Computed values

amorphous HfO₂ surface with an OH density of 6.7 nm⁻², reaction HfCl4 → HfCl3* + Cl* at a full inhibitor layer of 1,2,4-triazole (bound by triazole + OH* → C2H2N3* + H2O; 4.2 per nm²), less one molecule per cell,, slab cell with a surface area of 1.19 nm²; ωB97M-V//r2SCAN+rVV10 (remark: not checked against measurements; an unconfirmed saddle; one patch of a glass that a learned potential made); transition-state energy (relative to the separated reactants) -0.52 eV; activation barrier (from the adsorbed state) 1.00 eV; shift of the transition-state energy by the inhibitor (inhibited less uninhibited surface, each at its best site) 2.02 eV
amorphous SiO₂ surface with an OH density of 4.1 nm⁻², reaction [C2F3O2]* + HfCp(NMe2)3 → NMe2* + [C2F3O2]Hf(C5H5)(NMe2)2 (HfCp(NMe2)3 = (cyclopentadienyl)tris(dimethylamido)hafnium) at a full inhibitor layer of CF3COOH (bound by CF3COOH + OH* → C2O2F3* + H2O; 3.4 per nm²), less one molecule per cell,, slab cell with a surface area of 1.45 nm²; HSE06-D3(BJ)//r2SCAN+rVV10 (remark: not checked against measurements; one patch of a glass that a learned potential made; the slab has a lower form); transition-state energy (relative to the separated reactants) 1.02 eV; activation barrier (from the adsorbed state) 1.79 eV; reaction energy (from the separated reactants to the adsorbed products) -1.33 eV; reaction energy (from the separated reactants to the separated products) -0.85 eV
clean (100) surface of TiN, reaction Ru(tmm)(CO)3 → Ru(tmm)(CO)2* + CO* (Ru(tmm)(CO)3 = tricarbonyl(trimethylenemethane)ruthenium) at a full inhibitor layer of 1-hexyne (bound by BuCCH → C6H9* + ½ H2; 5.6 per nm²), less one molecule per cell,, slab cell with a surface area of 1.78 nm²; rev-vdW-DF2//r2SCAN+rVV10 (remark: not checked against measurements; from a constrained structure, not a true saddle; the top may be a constrained point on the way into the layer); transition-state energy (relative to the separated reactants) 0.32 eV; shift of the transition-state energy by the inhibitor (inhibited less uninhibited surface, each at its best site) 0.62 eV
bare Cu(111) slab, reaction Ru(EtCp)2 → C14H17Ru* + H* (by C-H scission; Ru(EtCp)2 = bis(ethylcyclopentadienyl)ruthenium) at a full inhibitor layer of butyl(dimethylamino)dimethylsilane (bound by SiMe2(nBu)(NMe2) → SiC8H20N* + ½ H2; 1.3 per nm²), slab cell with a surface area of 1.48 nm²; r2SCAN+rVV10 (remark: not checked against measurements; an unconfirmed saddle); transition-state energy (relative to the separated reactants) 1.03 eV; activation barrier (from the adsorbed state) 1.92 eV; shift of the transition-state energy by the inhibitor (inhibited less uninhibited surface, each at its best site) 1.07 eV